Task: estimate the PBEsol result for BaAuBiSe₃ (space group No. 11).
Answer: directional harmonic mean hole mass ⟨1/mh*⟩⁻¹ 1.185 m_0, Hill-averaged shear modulus GH 20.16 GPa, E_Hill 51.88 GPa, Poisson's ratio from the Hill-averaged bulk and shear moduli 0.287, vL (polycrystal) 2.950 km/s and vt (polycrystal) 1.613 km/s

Task: estimate the rev-vdW-DF2 result for a two-dimensional (2D) nanosheet of AsP₅ (space group No. 8) (layer count 3).
Answer: directional harmonic mean hole mass ⟨1/mh*⟩⁻¹ 0.315 m_0

Q: What does PBEsol give for MgPb3TeS2Se (space group P1)?
A: The directional harmonic mean hole mass ⟨1/mh*⟩⁻¹ is 0.230 m_0 and the energy relative to the composition-weighted average of MgPb₃S₃Se and MgPb₃Te₃Se in their Cm forms is 37.09 meV per atom.

Q: What does r2SCAN give for Sr₂GaSiN (space group No. 11) (remark: doubtful: the gap is so narrow that the bands may be inverted)?
A: The directional harmonic mean hole mass ⟨1/mh*⟩⁻¹ is 0.247 m_0.

Task: estimate the PBEsol result for AuGaSe₂ (space group No. 121).
Answer: directional harmonic mean hole mass ⟨1/mh*⟩⁻¹ 0.500 m_0, Hill-averaged shear modulus GH 9.30 GPa, E_Hill 25.25 GPa, C11 54.17 GPa and C12 47.66 GPa

Q: What does LDA give for a two-dimensional (2D) nanosheet of InAt₃ (space group No. 12) (1L nanosheet)?
A: The directional harmonic mean hole mass ⟨1/mh*⟩⁻¹ is 0.504 m_0.

Task: estimate the PBEsol result for Pb₃Cd₂S₅ (space group No. 12).
Answer: directional harmonic mean hole mass ⟨1/mh*⟩⁻¹ 0.256 m_0

Q: What does BEEF-vdW give for Tl₂MnGeCl₆ (space group No. 148) (remark: not the ground state)?
A: The directional harmonic mean hole mass ⟨1/mh*⟩⁻¹ is 0.494 m_0 and the highest spin moment of any atom is 4.403 μB.

Task: estimate the r2SCAN result for Rb₂ZrBrCl₅ (space group No. 107) (remark: doubtful).
Answer: directional harmonic mean hole mass ⟨1/mh*⟩⁻¹ 1.310 m_0

Task: estimate the PBEsol result for ordered Ga₀.₄Al₀.₆As₀.₆Sb₀.₄ (space group No. 119).
Answer: directional harmonic mean hole mass ⟨1/mh*⟩⁻¹ 0.140 m_0, Hill-averaged shear modulus GH 34.69 GPa, E_Hill 87.75 GPa, C11 115.2 GPa and C12 24.83 GPa

Task: estimate the mBJ result for RbZnAuTe₂ (space group No. 67).
Answer: directional harmonic mean hole mass ⟨1/mh*⟩⁻¹ 0.683 m_0

Q: What does r2SCAN give for ordered Mg₀.₂₅Cd₀.₇₅TiN₂ (space group No. 1)?
A: The directional harmonic mean hole mass ⟨1/mh*⟩⁻¹ is 1.244 m_0.

Q: What does r2SCAN+rVV10 give for ordered In₁.₅Al₀.₅O₃ (space group No. 187) (remark: doubtful)?
A: The directional harmonic mean hole mass ⟨1/mh*⟩⁻¹ is 4.896 m_0.

Task: estimate the LDA+U result for FrMnBr₃ (space group No. 194) (remark: not the ground state; doubtful).
Answer: directional harmonic mean hole mass ⟨1/mh*⟩⁻¹ 0.851 m_0

Task: estimate the MVS result for MgTl₂SiTe₄ (space group No. 121).
Answer: directional harmonic mean hole mass ⟨1/mh*⟩⁻¹ 0.483 m_0

Q: What does r2SCAN+D3(BJ) give for CdZn4S3Te2 (space group Imm2)?
A: The directional harmonic mean hole mass ⟨1/mh*⟩⁻¹ is 0.539 m_0.

Q: What does r2SCAN+D3(BJ) give for ordered BiSbS₁.₅Te₁.₅ (space group No. 6)?
A: The directional harmonic mean hole mass ⟨1/mh*⟩⁻¹ is 0.222 m_0.

Q: What does r2SCAN give for LaFCl₂ (space group No. 63)?
A: The directional harmonic mean hole mass ⟨1/mh*⟩⁻¹ is 1.335 m_0.

Q: What does r2SCAN give for Cs₄CuAgAs₂ (space group No. 12)?
A: The directional harmonic mean hole mass ⟨1/mh*⟩⁻¹ is 1.183 m_0, the Hill-averaged shear modulus GH is 5.73 GPa, the E_Hill is 15.53 GPa, the energy relative to the composition-weighted average of Cs₂AgAs and Cs₂CuAs in their Cmcm forms is 2.085 meV per atom, the Poisson's ratio from the Hill-averaged bulk and shear moduli is 0.356 and the vL (polycrystal) is 2.286 km/s.

Q: What does r2SCAN give for Cu₂HfSe₂S (space group No. 11)?
A: The directional harmonic mean hole mass ⟨1/mh*⟩⁻¹ is 0.440 m_0, the median ħω of optical transitions is 3.784 eV and the energy relative to the composition-weighted average of Cu₂HfS₃ and Cu₂HfSe₃ in their P21/m forms is -6.629 meV per atom.

Q: What does r2SCAN+rVV10 give for Cd3O2S (space group Cc)?
A: The directional harmonic mean hole mass ⟨1/mh*⟩⁻¹ is 0.211 m_0.

Task: estimate the rev-vdW-DF2 result for a sheet of In2TeSe (space group P-3m1) (2 layers).
Answer: directional harmonic mean hole mass ⟨1/mh*⟩⁻¹ 1.293 m_0

Q: What does WC give for ordered Rb₀.₅K₀.₅CO (space group No. 63) (remark: doubtful)?
A: The directional harmonic mean hole mass ⟨1/mh*⟩⁻¹ is 2.620 m_0.

Task: estimate the r2SCAN result for Cd4MgS3TeSe (space group Cm) (remark: doubtful).
Answer: directional harmonic mean hole mass ⟨1/mh*⟩⁻¹ 0.405 m_0

Q: What does SCAN+rVV10 give for SrLaAsS (space group No. 160)?
A: The directional harmonic mean hole mass ⟨1/mh*⟩⁻¹ is 0.605 m_0.

Q: What does r2SCAN+D3(BJ) give for AgInP₂Se₆ (space group No. 163)?
A: The directional harmonic mean hole mass ⟨1/mh*⟩⁻¹ is 0.842 m_0.

Task: estimate the TASK result for ordered GaGeTe₀.₂₅S₀.₇₅ (space group No. 6).
Answer: directional harmonic mean hole mass ⟨1/mh*⟩⁻¹ 0.214 m_0

Task: estimate the PBEsol result for Al2TaNbO8 (space group P2).
Answer: directional harmonic mean hole mass ⟨1/mh*⟩⁻¹ 1.549 m_0, Hill-averaged shear modulus GH 99.11 GPa, E_Hill 257.9 GPa, largest normal-mode wavenumber at the simulation cell's Brillouin-zone center 838.9 cm⁻¹, median ħω of optical transitions 8.064 eV and Poisson's ratio from the Hill-averaged bulk and shear moduli 0.301

Task: estimate the PBEsol result for Li4SnSiS6 (space group P1) (remark: doubtful).
Answer: directional harmonic mean hole mass ⟨1/mh*⟩⁻¹ 1.633 m_0

Task: estimate the LDA result for ordered H₂Al₀.₅In₀.₅Cl₅ (space group No. 1) (remark: doubtful).
Answer: directional harmonic mean hole mass ⟨1/mh*⟩⁻¹ 2.250 m_0

Q: What does MS-B86bl give for ZnSnSCl₂ (space group No. 63)?
A: The directional harmonic mean hole mass ⟨1/mh*⟩⁻¹ is 1.672 m_0.

Q: What does r2SCAN give for antimony oxysulfide (space group No. 36)?
A: The directional harmonic mean hole mass ⟨1/mh*⟩⁻¹ is 0.390 m_0 and the median ħω of optical transitions is 3.888 eV.